Simulation summary

With r²SCAN, we obtain for W$_{3}$Pd$_{2}$ in I4/mmm, tetragonal (constrained to the Nb$_{3}$Pd$_{2}$ lattice) a density of states within about 0.2 eV of the Fermi energy of 0.737 states/eV per atom.
Calculations on SnGe$_{5}$Te$_{6}$ in P2/m, monoclinic with LDA yield a computed energy gap of 0.0 eV.